Simulation summary

formula & symmetry & method & total magnetic moment per atom [μB/atom] \\
\hline
MgMo2O2(PO4)2 & P-1 & r2SCAN+U & 0.0 \\